Simulation summary

Q: What does r²SCAN give for V6FeIr (Pm-3)?
A: The net moment is 0.00 μB per atom.

Task: estimate the r²SCAN result for Ti4NbRh5 (P4/mmm).
Answer: net moment 0.00 μB per atom

Task: estimate the r²SCAN result for LaMnFeSi2 (I-4m2).
Answer: net moment 0.00 μB per atom

Q: What does r²SCAN give for EuCd(OH)2Cl2 (P3m1)?
A: The net moment is 0.86 μB per atom.

Q: What does r²SCAN give for Fr2RbPbF6 (Fm-3m)?
A: The net moment is 0.00 μB per atom.

Q: What does r2SCAN+U give for AgCuVO4 (I-4)?
A: The net moment is 0.00 μB per atom.

Q: What does r²SCAN give for Mg5NiPd6 (Immm)?
A: The net moment is 0.06 μB per atom.

Task: estimate the r²SCAN result for CeIrAlH2 (P63/mmc).
Answer: net moment 0.00 μB per atom